Within HSE06 hybrid DFT, a substitutional Zn impurity at the Pd site in La$_5$PdCu$_2$ intermetallic [Fmmm, orthorhombic] (1 in 4) is found to have a substitutional energy of 1.20 eV.
A neutral Pd-on-In antisite (site 2 of 2) in Pt12PdIn3 [P4/mmm] (32-atom cell, from the pure elements) was studied in mBEEF (remark: doubtful: it includes the strain energy of another functional's geometry), where its formation energy E$_f$ equals 1.60 eV.
Within HSE06 hybrid DFT, RbNa$_2$Bi intermetallic [Fm$\bar{3}$m, cubic] is found to have a formation energy per atom of -0.43 eV/atom.
A substitutional W impurity at the vanadium site (next to 6 S) in VMoS$_3$Se [P3m1, trigonal] (1 in 6) was studied in rVV10, where its unit-cell edge length a equals 3.250 Å, its c lattice constant equals 24.84 Å, its doped-site bond distance d$_{avg}$, averaged over the 6 nearest neighbours equals 2.426 Å and its volume change per atom equals 0.041 %.
A neutral C-on-Cl antisite defect (site 1 of 3) in Sr$_6$CSeCl$_6$ [P4/mmm, tetragonal] (28-atom cell, from the pure elements) was studied in PET-OMat-S (machine-learned potential), where its formation energy E$_f$ equals 7.62 eV.
A substitutional O impurity at the F site (2-fold site) in LiTl$_4$F$_5$ (lithium thallium fluoride) [I4/m, tetragonal] (1 in 15) was studied in SevenNet-l3i5 (machine-learned potential), where its substitutional energy equals 3.06 eV.
The (101) surface plane of MgTi intermetallic [P4/nmm, tetragonal] (13.7 Å film) was studied in DFT-LDA (remark: doubtful: it includes the strain energy of another functional's geometry), where its γ$_{surf}$ equals 1.44 J/m2.
Within r2SCAN meta-GGA, Hf substituting for Ta (next to 8 Ta) in Ta7Mo5 [Cmmm] (1 in 14) is found to have a unit-cell edge length a of 6.523 Å, a b-axis length of 19.48 Å, a c lattice constant of 3.217 Å, a doped-site bond distance d$_{avg}$, averaged over the 8 nearest neighbours of 2.884 Å and a volume change per atom of 0.787 %.
The (101) surface of Mg5Zn4Al4 [I4/m] (3.8 Å film) was studied in HSE06 hybrid DFT (remark: doubtful: it includes the strain energy of another functional's geometry), where its γ$_{surf}$ equals 0.90 J/m2.
The (101) surface of RhCoP [P4/nmm] (9.0 Å film) was studied in DFT (PBEsol), where its γ$_{surf}$ equals 2.32 J/m2.
Within optPBE-vdW, a substitutional Sb impurity at the Si site (site 1 of 4) in Sn$_4$Si$_4$C$_3$Ge$_5$ [P1, triclinic] (1 in 8) (remark: doubtful: it includes the strain energy of another functional's geometry) is found to have a substitutional energy of 0.17 eV.
Within r2SCAN meta-GGA, Ru substituting for Fe (site 1 of 2) in Fe6AlGe [P-6m2] (1 in 18) is found to have a near-Fermi-level density of states (DOS, window half-width ≈ 0.4 eV) of 0.582 states/eV per atom, a spin polarization ratio near the Fermi energy of -35.95 %, a total spin moment m$_s$ of the cell of 43.3 μ_B and a maximum local spin moment of 2.717 μ_B.